Q: What does r2SCAN+U give for trigonal CsFeIrO₆ in P312, trigonal?
A: The ħω_p is 0.47 eV, the √⟨v_F²⟩ is 0.89 ×10⁵ m/s, the bulk resistivity × electron mean free path is 224 ×10⁻¹⁶ Ω m², the ħω_p,min is 0.26 eV, the largest intraband plasma frequency is 0.55 eV and the best-axis ρλ is 178 ×10⁻¹⁶ Ω m².

Task: estimate the r2SCAN result for orthorhombic LiBaEuO₃ in Cmcm, orthorhombic.
Answer: shortest Li–O distance 1.89 Å, shortest Eu–O distance 2.34 Å and shortest Ba–O distance 2.77 Å

Q: What does r2SCAN give for tetragonal CaMnRhAs₂ in I4̄m2, tetragonal?
A: The DOS at EF is 0.41 per eV per atom.

Q: What does r2SCAN+U give for orthorhombic MnO(SO₄) in Pnma, orthorhombic?
A: The E_form is -1.50 eV atom⁻¹.

Q: What does r2SCAN give for orthorhombic FrF₃ in P2₁2₁2₁, orthorhombic?
A: The mh* (∥ b) is 22 mₑ, the hole effective mass along the a axis is 28 mₑ and the m*h,∥c is 48 mₑ.

Q: What does r2SCAN give for orthorhombic NiCu₃ in Pnma, orthorhombic?
A: The ħω_p is 5.26 eV, the √⟨v_F²⟩ is 5.03 ×10⁵ m/s, the bulk resistivity × electron mean free path is 9.42 ×10⁻¹⁶ Ω m², the ħω_p,min is 5.14 eV, the largest intraband plasma frequency is 5.35 eV and the best-axis ρλ is 8.53 ×10⁻¹⁶ Ω m².

Task: estimate the r2SCAN result for orthorhombic YRhGe in Pnma, orthorhombic.
Answer: Y 4d orbital occupancy per atom 2.1, centre of gravity of the occupied Y 4d states with respect to the Fermi energy -2.49 eV, Rh 4d orbital occupancy per atom 8.3, centre of gravity of the occupied Rh 4d states with respect to the Fermi energy -2.68 eV, Ge 4s orbital occupancy per atom 1.3 and centre of gravity of the occupied Ge 4s states with respect to the Fermi energy -9.20 eV

Q: What does r2SCAN give for Pd5CdAs in P4/mmm?
A: The shear modulus is 51.6 GPa, the modulus of elasticity in tension is 139 GPa, the Poisson ratio is 0.35, the crystal density is 10.6 g cm⁻³, the B is 154 GPa and the A^U is 0.40.

Q: What does r2SCAN+U give for orthorhombic YCrO₃ in Pnma, orthorhombic?
A: The average chromium spin moment with its induced spin polarisation included is 3 μ_B.

Q: What does r2SCAN+rVV10 shifted to the HSE06 gap give for orthorhombic SrPb₂SnCl₈ in Pmmm, orthorhombic?
A: The direct absorption onset at α = 1 μm⁻¹ is 4.66 eV, the computed excess of the optical onset over the energy gap is 0.73 eV, the direct absorption onset at α = 10 μm⁻¹ is 4.79 eV, the linear absorption coefficient (direct transitions, 589 nm) is 0.00 per μm and the maximum theoretical PV efficiency for a 0.5-micrometer-thick absorber (direct absorption only) is 0.0 %.

Q: What does r2SCAN give for triclinic SrHf₁₅O₃₁ in P1, triclinic?
A: The zz component of the Sr electric-field-gradient tensor in its principal axis system is 16.6 ×10²¹ V/m², the EFG asymmetry (Sr) is 0.60, the absolute value of eQV_zz/h at the strontium nucleus is 123 MHz and the highest pure quadrupole resonance frequency of strontium is 19.8 MHz.

Q: What does r2SCAN give for tetragonal Sr₃AlSbO₇ in I4mm, tetragonal?
A: The O 2p orbital occupancy per atom is 5.2 and the oxygen 2p band centre (filled states only, valence band top at zero) is -2.83 eV.

Q: What does r2SCAN give for monoclinic La₃Mg₇Ir₄ in C2/m, monoclinic?
A: The lightness (L*) is 79, the CIE a* is 1, the b* (CIELAB color) is 1 and the C*ab is 1.

Q: What does r2SCAN+rVV10 give for orthorhombic AuSe₃ in Pnma, orthorhombic?
A: The ε2^inter(3 eV) is 8.6 and the ε2^inter(5 eV) is 7.6.

Q: What does r2SCAN give for monoclinic Sc₂Ag₈Zn in C2/m, monoclinic?
A: The ħω_p is 4.35 eV, the √⟨v_F²⟩ is 5.72 ×10⁵ m/s, the bulk resistivity × electron mean free path is 15.8 ×10⁻¹⁶ Ω m², the ħω_p,min is 3.94 eV, the largest intraband plasma frequency is 4.56 eV and the best-axis ρλ is 14.7 ×10⁻¹⁶ Ω m².

Task: estimate the r2SCAN result for triclinic Ag₂W₂O₇ in P1̄, triclinic.
Answer: average partial charge on silver by Bader partitioning 0.74 e, average partial charge on tungsten by Bader partitioning 3.06 e and average partial charge on oxygen by Bader partitioning -1.08 e

Q: What does r2SCAN give for CaCoGe2 in Cmcm?
A: The ε2^inter(0.5 eV) is 41, the ε2^inter(0.75 eV) is 24, the ε2^inter(1 eV) is 29, the ε2^inter(1.25 eV) is 22, the ε2^inter(1.5 eV) is 17 and the ε2^inter(2 eV) is 12.

Q: What does r2SCAN give for rhombohedral Ba₃LaNb₃O₁₂ in R3m, rhombohedral?
A: The density-of-states mass of conduction electrons is 3.9 mₑ, the effective density of states for electrons at T = 300 K is 1.9e+20 cm^-3, the E_CB2 − E_CB1 is 0.00 eV, the hole mass is 4.3 mₑ, the density of states effective mass of holes is 9.0 mₑ and the 300 K effective density of valence-band states NV is 6.7e+20 cm^-3.

Task: estimate the r2SCAN result for monoclinic LaN₂ in C2/c, monoclinic.
Answer: spectral width of the indefinite-permittivity range 1.07 eV and avg. Im ε_inter for λ from 800 to 2500 nm 3.4

Task: estimate the r2SCAN+U result for CaZnV2O6 in P-1.
Answer: Zn 3d orbital occupancy per atom 9.9, zinc 3d band centre (filled states only, valence band top at zero) -6.51 eV, V 3d orbital occupancy per atom 3.0, vanadium 3d band centre (filled states only, valence band top at zero) -4.21 eV, O 2p orbital occupancy per atom 5.0 and oxygen 2p band centre (filled states only, valence band top at zero) -4.50 eV

Q: What does r2SCAN+U+rVV10 give for cubic Na₆VI₈ in Fm3̄m, cubic?
A: The average partial charge on sodium by Bader partitioning is 0.86 e, the average partial charge on vanadium by Bader partitioning is 1.25 e and the average partial charge on iodine by Bader partitioning is -0.80 e.

Task: estimate the r2SCAN result for Mg5PdIn4 in P4/mmm.
Answer: ħω_p 7.73 eV, √⟨v_F²⟩ 11.6 ×10⁵ m/s, bulk resistivity × electron mean free path 10.3 ×10⁻¹⁶ Ω m², ħω_p,min 6.43 eV, largest intraband plasma frequency 8.30 eV and best-axis ρλ 9.35 ×10⁻¹⁶ Ω m²

Task: estimate the r2SCAN+U result for rhombohedral Bi₂CoAlO₆ in R3, rhombohedral.
Answer: electron band mass 1.10 mₑ

Q: What does r2SCAN give for monoclinic Ag₅Al₄ in C2/m, monoclinic?
A: The unscreened plasma energy of the conduction electrons is 6.75 eV, the minimum Drude plasma frequency over polarization directions is 5.78 eV, the lowest plasmon energy is 10.62 eV, the −ε′/ε″ (633 nm) is 0.73, the absorptance averaged over the solar spectrum in the opaque limit is 26 % and the VLT (10 nm film) is 19 %.